1. aqueous [Pd(NH2OH)(OH)(H2O)2]⁺, square planar, singlet, ligand bound by 1 amine N, protonated at O on N; ligand, in any protonation state: hydroxylamine: ωB97M-V/SMD//B3LYP-D4 with no outer waters Wiberg bond order from Pd to the ligand's amine N 0.46, Wiberg bond order from Pd to hydroxide 0.51, Wiberg bond order from Pd to water 0.24